According to r2SCAN+rVV10, Cl$_2$Gd$_2$Si (P$\bar{3}$m1, No. 164) has a total magnetic moment per atom of 0.00 μ_B/atom.

At the r²SCAN level, MnRhRuTa(111) surface (F$\bar{4}$3m, No. 216) (a half-occupied layer of Rh termination above Mn and, on the other side, a half-occupied layer of Rh termination above Ta) shows an avg. surface energy γ$_s$ of 2.86 J m⁻² and a mean direction-averaged surface stress (tensile positive) of 2.6 N/m.